Calculated properties

When a sheet of In3GaSe4 (+4.8% uniaxial strain in its plane, at right angles to a shortest lattice vector) is calculated with DFT-PBE (remark: doubtful), the direction-averaged hole mass m$_{h}$ (harmonic mean) is 2.188 m0.

We ran DFT-PBEsol on SrSi6N8 (Imm2) (-1.5% uniaxial strain along [001]) (remark: doubtful) and found that its direction-averaged hole mass m$_{h}$ (harmonic mean) is 1.615 m0.

When a two-dimensional crystal of Sb$_{4}$Se$_{3}$Te$_{3}$ is calculated with PBE+D3(BJ), the direction-averaged hole mass m$_{h}$ (harmonic mean) is 0.420 m0.

When HfTiSnSiO$_{8}$ (I$\bar{4}$m2) (external pressure of 4 GPa) is calculated with DFT-r2SCAN, the direction-averaged hole mass m$_{h}$ (harmonic mean) is 1.477 m0.

When SnGeS$_{2}$ (R3m) is calculated with rev-vdW-DF2, the direction-averaged hole mass m$_{h}$ (harmonic mean) is 0.361 m0, the modulus of rigidity (Hill average) is 21.38 GPa, the VRH-averaged elastic modulus E is 54.75 GPa, the elastic stiffness constant C$_{11}$ is 93.92 GPa and the elastic stiffness constant C$_{12}$ is 25.59 GPa.

We ran DFT (LDA) on MgZn3O4 (Cc) (-3% biaxial strain in the (001) plane) and found that its direction-averaged hole mass m$_{h}$ (harmonic mean) is 0.710 m0, its strain energy is 9.541 meV per atom and its mean biaxial stress (tension positive) is -4.333 GPa.

When W$_{4}$S$_{5}$Se$_{3}$ (Pm) (+1% (001) biaxial strain) is calculated with DFT (LDA), the direction-averaged hole mass m$_{h}$ (harmonic mean) is 0.716 m0.

When beta-trisilicon tetranitride is calculated with PBE+D3, the direction-averaged hole mass m$_{h}$ (harmonic mean) is 1.003 m0.